Computed values

* Co [P63/mmc], cleavage through a sheet of Bi on Co sites in the (0001) plane, 4.78 Bi per nm² or 1 per 4 primitive cells of the plane, neutral cell, cut between atomic planes 1.98 Å apart: r²SCAN on rescaled PBEsol geometries (remark: the same calculation in PBEsol missed its lab check) change in the relaxed work of separation per Bi atom (its segregation energy from the crystal to the new surface, negative if it embrittles) -4.23 eV, relative change in the relaxed work of separation (from the pure crystal's) -73.2 %